Simulation summary

aqueous species Cu(NH₃)₄(H₂O)³⁺, sq. pyramidal, singlet by B3LYP-D4/C-PCM with 12 explicit outer waters => mean length of the Cu–ammine bonds 1.918 Å, d_avg(Cu–OH₂) 2.341 Å, n_HB donated to outer-shell waters 13, count of accepted hydrogen bonds from outer-sphere water 1